Computed values

We ran DFT (r2SCAN) on Sr$_{16}$ZrGe$_{15}$O$_{48}$ [#225] (temperature: 300, carriers: electrons, doping: 19) and found that its effective polar optical phonon energy is 70 meV and its input longitudinal modulus for the AMSET calculation is 366 GPa. When Sc$_2$MoO$_6$ [#136] (temperature: 300, carriers: electrons, doping: 19) is calculated with DFT (r2SCAN), the effective polar optical phonon energy is 69 meV and the input longitudinal modulus for the AMSET calculation is 315 GPa. When Sn3GeO5 [P21] (temperature: 300, carriers: holes, doping: 19) is calculated with DFT (r2SCAN), the effective polar optical phonon energy is 30 meV and the input longitudinal modulus for the AMSET calculation is 74 GPa.